Calculated properties

1. monoclinic BiSb3O2Se4 (Cm, no. 8): DFT (r2SCAN) (remark: doubtful: the cell and its end members may not have kept one structure) mixing enthalpy with respect to Cmc21 Bi2OSe2 and Cmc21 Sb2OSe2 12.78 meV atom⁻¹
2. monoclinic Bi3SbO2Se4 (Cm, no. 8): hybrid DFT (HSE06) (remark: doubtful: it includes the strain energy of another functional's geometry) mixing enthalpy with respect to Cmc21 Bi2OSe2 and Cmc21 Sb2OSe2 -18.86 meV atom⁻¹